Simulation summary

PET-MAD-S 1.6 (machine-learned potential) predicts that CaCs2I3Cl in Immm, #71 has a Debye temperature derived from elastic moduli of 122.2 K. hybrid DFT (HSE06) predicts that neutral antisite Cd on the Na sublattice (Cd_{Na}) in CdNa2Br4 in Cmmm, #65 (periodic cell with 28 atoms) has a calculated largest energy gap near the Fermi level of 3.651 eV and a calculated gap between the highest occupied and lowest unoccupied levels of 0.000 eV. DFT (r2SCAN) predicts that the (101) surface of NbW5Mo4 in P4/mmm (12.4 Å film) has a workfunction of 3.91 eV. r²SCAN+D3(BJ) predicts that Te at the At position (Te_{At}) (site 3 of 3) in TaAt4 in C2/m, #12 (1 of 24 replaced) has an energy of substitution of 1.13 eV. DFT (PBEsol) predicts that Ge at the Ga position (Ge_{Ga}) in GaInCu2Se4 in I-42m, #121 (1 of 4 replaced) has an energy of substitution of 1.35 eV. DFT (r2SCAN) predicts that Ru substituting for V in alpha-V2O5 in Pmmn (1 in 8) has a M_tot per cell of 1 μB and a largest atomic spin magnetic moment of 0.409 μB. DFT (r2SCAN) gives CoPSe in Pca21 an a-axis lattice constant of 5.577 Å, a lattice parameter b of 5.614 Å and a lattice constant c of 5.566 Å. DFT (r2SCAN) predicts that the Al3Ga2PAs4(11-20) surface in R3m, #160 (8.0 Å thick film) has a specific surface energy of 0.81 J/m². r²SCAN+SOC predicts that the (100) surface of Ba2Sc2Sb2P in I4/mmm (4.9 Å film) (remark: doubtful: it includes the strain energy of another functional's geometry) has a specific surface energy of 0.61 J/m². DFT (r2SCAN) predicts that a neutral Al vacancy defect (Vac_{Al}) (8-fold site) in Al4CuCoTi2 in R-3m, #166 (32-atom cell, μi = μi(pure element)) has an E_f of -1.09 eV. hybrid DFT (HSE06) predicts that Ge at the Ga position (Ge_{Ga}) (site 3 of 4) in Ga7AsSb6 in Imm2, #44 (1 of 14 replaced) has a calculated largest energy gap near the Fermi level of 0.314 eV and a calculated gap between the highest occupied and lowest unoccupied levels of 0.000 eV. hybrid DFT (HSE06) predicts that RbBeCl3 in C2/m has a calculated largest energy gap near the Fermi level of 6.876 eV and a calculated gap between the highest occupied and lowest unoccupied levels of 6.876 eV. DFT (r2SCAN) gives Ga4Zn2ZrHf in I4/mmm, #139 an atomic volume of 16.4 Å3/atom. r²SCAN+rVV10 gives the V6Ta7(10-11) surface in R-3m, #166 (8.6 Å thick film) a calculated bandgap of 0.00 eV. hybrid DFT (HSE06) gives Lu at the Au position (Lu_{Au}) in A15 AuTa3 (1 of 8 replaced) an energy of substitution of 1.54 eV. DFT (LDA) predicts that the Zr6C2O(010) surface in Pnnm, #58 (11.3 Å thick film) has a workfunction of 3.24 eV. DFT (r2SCAN) gives a neutral As vacancy defect (Vac_{As}) in In3AgAs2Se2 in P-4m2, #115 (32-atom cell, μi = μi(pure element)) an E_f of 2.88 eV. DFT (LDA) predicts that a neutral Pd-on-Al antisite in RhPdNiAl in F-43m (32-atom cell) (remark: doubtful) has a M_tot per cell of 6.551 μB. DFT (r2SCAN) gives La2Se2HF in P-6m2, #187 an a-axis lattice constant of 4.182 Å and a lattice constant c of 8.149 Å. DFT (r2SCAN) gives Hf at the Zr position (Hf_{Zr}) in ZrRb2Cl4Br2 in I4/m, #87 (1 of 4 replaced) an a-axis lattice constant of 7.287 Å, a lattice constant c of 10.66 Å, an average distance from the dopant site to its 6 nearest neighbors of 2.502 Å and a change in cell volume per atom of -0.252 %. DFT (LDA) predicts that Te at the S position (Te_{S}) in SnY4N2S in P-6m2, #187 (1 of 4 replaced) (remark: doubtful: it includes the strain energy of another functional's geometry) has an energy of substitution of 2.79 eV. DFT (PBEsol) predicts that the (001) surface of NbMoSi in Pnma (16.1 Å film) has a specific surface energy of 2.66 J/m². DFT (r2SCAN) gives vanadium at the Ta position (17-fold site) in Ta5Si3N in P63/mcm, #193 (with 5% vanadium) an a-axis lattice constant of 7.420 Å, a lattice constant c of 5.371 Å, an average distance from the dopant site to its 2 nearest neighbors of 2.136 Å and a change in cell volume per atom of -0.559 %. mBEEF predicts that the Ag3Br2Cl2(110) surface in P-1, #2 (9.2 Å thick film) has a calculated bandgap of 0.00 eV.